compound; method; remark; migration energy of the Zn interstitial or interstitialcy along [2-30] [eV]
Zn diffusion along the Σ13 (320)[001] symmetric tilt grain boundary in fcc Cu; r²SCAN; "this method missed its lab check; may depend on the cell's width"; 1.43